Task: estimate the PET-MAD-S 1.6 (machine-learned potential) result for cubic InP (space group F4̄3m) ([110]–[001] shear strain: +1.2%).
Answer: elastic strain energy 0.493 meV per atom and shearing stress (τ) 0.505 GPa

Task: estimate the PBEsol result for TiV₂NbO₈ (space group Cmmm) (+1.2% (100) biaxial strain).
Answer: mean density of states in a window of roughly ±0.4 eV centred on EF 0.456 states/eV per atom, DOS spin polarization near EF 89.28 %, highest spin moment of any atom 1.051 μB, elastic strain energy 4.984 meV per atom and average in-plane stress (tensile positive) 6.334 GPa

Task: estimate the PBE result for MnP-type NiSi (space group Pnma) (remark: doubtful: it includes the strain energy of another functional's geometry).
Answer: formation energy per atom -0.5 eV atom⁻¹
As measured, it has a formation enthalpy of -86.1 kJ/mol (298 K).

Task: estimate the vdW-DF result for T2-Ta₅B₂Si (space group I4/mcm).
Answer: calculated electronic band gap 0.0 eV

Q: What does MACE-MPA-0 (machine-learned potential) give for HfSiO4 (space group Fmmm) (+2.4% biaxial strain in the (100) plane, other dimensions held)?
A: The elastic strain energy is 17.38 meV per atom and the average in-plane stress (tensile positive) is 4.666 GPa.

Q: What does SevenNet-l3i5 (machine-learned potential) give for KBiSn₂O₆ (space group Amm2)?
A: The bulk modulus is 114 GPa.

Task: estimate the PBE result for KSbHf₂O₆ (space group I4̄2m).
Answer: calculated electronic band gap 1.9 eV

Q: What does PBEsol give for CoPt₂Cu₂ (space group R3m) (uniaxially strained by -3% along [112̄0])?
A: The volume per atom is 13 Å^3/atom.

Q: What does PBEsol give for Hg₂SSe (space group P6₃mc)?
A: The lowest optical-branch frequency at the BZ center (negative for an imaginary mode) is 18.28 cm-1.

Q: What does RPBE give for SiGe (space group P6̄m2)?
A: The bulk modulus is 70 GPa.

Task: estimate the SevenNet-l3i5 (machine-learned potential) result for LiSbTi₂S₆ (space group R3).
Answer: shear modulus (VRH average) 18.18 GPa, aggregate Young's modulus Y (VRH) 48.60 GPa, elastic constant C11 89.30 GPa, elastic constant C12 39.52 GPa, elastic constant C13 32.06 GPa and elastic constant C33 67.35 GPa

Q: What does vdW-DF-C09 give for CaH₂ (space group Fm3̄m) (at 4.5 gigapascals)?
A: The lowest optical-branch frequency at the BZ center (negative for an imaginary mode) is 777.2 cm-1.

Q: What does MACE-MPA-0 (machine-learned potential) give for TiNbGe₂ (space group Cmmm) (at 5 gigapascals)?
A: The volume per atom is 16 Å^3/atom.

Task: estimate the PBEsol result for RuNiGeSi (space group P2₁) (uniaxially strained by -0.5% along [010]).
Answer: calculated electronic band gap 0.0 eV

Task: estimate the PBE result for a sheet of BiSbSeTe2.
Answer: electron affinity 4.5 eV

Q: What does PBE give for Sr₃SnTi₂O₉ (space group P4/mmm)?
A: The volume per atom is 13 Å^3/atom.

Q: What does PBEsol give for a 2D sheet of Zn₂PBr (remark: without LO-TO splitting)?
A: The highest Γ-point phonon frequency is 370 cm-1.

Q: What does LDA give for ScInN₂ (space group P4/mmm) (uniaxially strained by +0.5% along [001])?
A: The calculated electronic band gap is 0.6 eV.

Q: What does Stillinger-Weber (force field) give for Zn₃HgSe₄ (space group Pm) (-1.5% (010) biaxial strain)?
A: The volume per atom is 24 Å^3/atom.

Task: estimate the PBEsol result for TaW3Si8 (space group Pmmm) (+2% biaxial strain in the (001) plane).
Answer: mean density of states in a window of roughly ±0.4 eV centred on EF 0.214 states/eV per atom, elastic strain energy 15.80 meV per atom and average in-plane stress (tensile positive) 8.944 GPa

Task: estimate the PBEsol result for Ir2Si (space group P63/mmc) (at 5 GPa) (remark: without LO-TO splitting).
Answer: highest Γ-point phonon frequency 377 cm-1

Q: What does MACE-MPA-0 (machine-learned potential) give for Pb₂NiSe₂Te (space group P3m1) (remark: doubtful: it relaxed to a cell whose proportions differ from the given one's by over 8%)?
A: The elastic constant C44 is 34.43 GPa.

Task: estimate the PBEsol result for Ba₂ZrTe₄ (space group I4/mmm) (-1.6% (001) biaxial strain) (remark: doubtful).
Answer: mean density of states in a window of roughly ±0.2 eV centred on EF 0.095 states/eV per atom

Q: What does r2SCAN give for GaAlN₂ (space group Pm)?
A: The calculated electronic band gap is 3.7 eV.